Simulation summary

Calculations on the (110) surface plane of spinel MgSc2Se4 in Fd-3m, no. 227 (terminated by half a plane of Se, with half a plane of Sc, half a plane of Se and MgScSe2 beneath) with r2SCAN yield a calculated gap at face of 1.31 eV.

Calculations on the (010) surface plane of MgSiP2 in Pna21, no. 33 (P-terminated, with MgSi beneath) with r2SCAN yield an outer atoms move out from slab middle (P) of 0.22 Å.